DFT results

Formula & Case & Method & Remark & Result \\
\hline
low-density a-InGaZnO4 (ρ = 4.75 g/cm³) & H atom (neighbours In at 1.71 Å (which has 3 O); nearest O at 3.06 and 3.21 Å) at an O vacancy holding two H (charge 0; as two H on metals; the missing O was bonded to 2 In and 1 Zn; nearest metals In at 2.1 Å, In at 2.5 Å, Zn at 2.5 Å, Zn at 2.6 Å and Zn at 3.7 Å) & LAK on r2SCAN geometries & such values missed their lab check, which had only other elements; a learned potential made the glass & quadrupole coupling C_Q of ²H 0.066 MHz; field-gradient asymmetry η 0.04 \\
HfO2(-111) (monoclinic, hydroxylated, 2.3 terminal OH nm⁻² + 2.3 bridging OH nm⁻²) & surface Hf atom (bonded to 6 O, and to O of the adsorbate; 1.8 Å below the adsorbate-free surface's top heavy atom) beside intact adsorbed CF3COOH, adsorption density 0.76 nm⁻² & PBEsol ΔSCF on r2SCAN+rVV10 geometries & its lab check passed, but had no case like this; its calibration, in a metal, may not carry over; at best metastable, as a reacted form is lower; a bond of the surface opens; less sure for a transition metal in a compound & core-level Hf 4f7/2 binding energy (from the vacuum level of the adsorbate-free surface, calibrated to one measured line) 21.15 eV \\
amorphous In-Ga-Zn oxide (In:Ga:Zn = 4:2:3) & Ga atom (bonded to 5 O; 2.48 Å from the defect) at interstitial H (charge +1; as a hydroxyl; nearest metals Zn at 2.3 Å, In at 2.4 Å, Ga at 2.5 Å, Zn at 2.7 Å and In at 3.0 Å) & DFT-r2SCAN & not checked against measurements; a learned potential made the glass; includes a lasting rearrangement of the glass; without the cell's charged background, about 0.2 eV higher per unit of positive charge; with the core hole its sign may differ & initial-state Ga 1s binding-energy shift (relative to its element's mean in the defect-free film) -0.28 eV; initial-state Ga 1s binding-energy shift (relative to the same atom without the defect) -0.03 eV \\
the aqueous oxidation of the Si-Si bond of Si(OH)3-SiH3 (a cluster model of silicon) by H2O2 & 2 further explicit waters, etchant at 1 mol/L, multistep oxidation & DLPNO-CCSD(T)/CBS//B3LYP-D4 plus ωB97M-V/SMD solvation & this method missed its lab check & Gibbs energy of the reactant complex relative to the separated reactants (25 °C) 17.9 kJ/mol; Gibbs energy of the first intermediate relative to the separated reactants (adduct, 25 °C) 88.0 kJ/mol; Gibbs energy of the second intermediate relative to the separated reactants (adduct, 25 °C) 58.7 kJ/mol; Gibbs energy of the third transition state relative to the separated reactants (Si-O forms, Si-Si breaks, O-O breaks and H transfer, 25 °C) 86.8 kJ/mol; Gibbs energy of the product complex relative to the separated reactants (25 °C) -546.9 kJ/mol \\